## third intermediate in the aqueous cleavage of the Si-O bond of SiF3-OH by OH⁻, 3 further explicit waters, etchant at 1 mol/L, associative path; at this point: adduct
B3LYP-D4/C-PCM results
Si-O distance (bond to the leaving group): 2.039 Å